TaAuAg (space group P4/nmm, no. 129) by PBEsol => density of states within about 0.2 eV of the Fermi level 0.417 states/eV per atom, Drude plasma energy (mean over directions) 5.585 eV, Drude plasma energy (in the basal plane) 6.266 eV, Drude plasma energy (along c) 3.881 eV, resistivity times mean free path, ρλ (mean over directions) 12.47 10⁻¹⁶ Ω m², resistivity times mean free path, ρλ (in the basal plane) 9.772 10⁻¹⁶ Ω m²
AlPdNiIn (space group F-43m, no. 216) by PBEsol => density of states within about 0.2 eV of the Fermi level 0.381 states/eV per atom, mean Fermi velocity 8.684 10⁵ m/s, shear modulus (Hill average) 30.13 GPa, Young's modulus (Hill average) 84.85 GPa, elastic constant C11 174.6 GPa, elastic constant C12 143.0 GPa